Formula & Space group & Functional & Distance between the nearest copper and oxygen atoms [Å] & Distance between the nearest magnesium and oxygen atoms [Å] & Distance between the nearest calcium and oxygen atoms [Å] \\
\hline
CaCuMg$_6$O$_8$ & P4/mmm, no. 123 & r²SCAN+U & 1.95 & 2.03 & 2.18 \\